{"compound": "CaMn(SeO4)2", "space_group": "I-4m2", "method": "r2SCAN+U", "elastic shear modulus [GPa]": 34.0, "Young's modulus E [GPa]": 89.6, "negative ratio of transverse to axial strain": 0.32, "crystallographic density D_x [g/cm3]": 4.05, "bulk modulus (K) [GPa]": 77.5, "A_U": 2.3}
{"compound": "cubic La₃Rh₆Sb₂ (lanthanum rhodium antimonide)", "space_group": "Im3̄m", "method": "r²SCAN", "total DOS at the Fermi energy calculated with SOC [per eV per atom]": 0.45}
{"compound": "orthorhombic LaYPtCu intermetallic", "space_group": "Amm2", "method": "r²SCAN", "CIELAB lightness": 73, "CIELAB a* (+ red, − green)": 4, "colour coordinate b*": 3, "CIE 1976 a,b chroma": 5}
{"compound": "triclinic C₃H₆N₈", "space_group": "P1̄", "method": "r2SCAN+rVV10", "conduction-band effective mass [m_e]": 11.00}
{"compound": "Fe3Ir4Al8", "space_group": "Pm-3m", "method": "r²SCAN", "net spin moment [μB per atom]": 0.00}
{"compound": "cubic Nb₆MoRh intermetallic", "space_group": "Pm3̄", "method": "r²SCAN", "DOS at the Fermi level [per eV per atom]": 0.81}
{"compound": "tetragonal GdVO₄ (gadolinium vanadate)", "space_group": "P4/nbm", "method": "r2SCAN shifted to the HSE06 gap", "direct absorption edge (α = 1 μm⁻¹) [eV]": 4.16, "calculated absorption edge offset above E_g [eV]": 0.34, "direct absorption edge (α = 10 μm⁻¹) [eV]": 4.62, "direct optical absorption coefficient α at λ = 589 nm [per μm]": 0.00, "ideal solar cell efficiency for a 0.5 μm thick absorber with direct absorption only [%]": 0.0}
{"compound": "orthorhombic Ho₂NiGe₆ (holmium nickel germanide)", "space_group": "Amm2", "method": "r²SCAN", "DOS at the Fermi level [per eV per atom]": 0.21}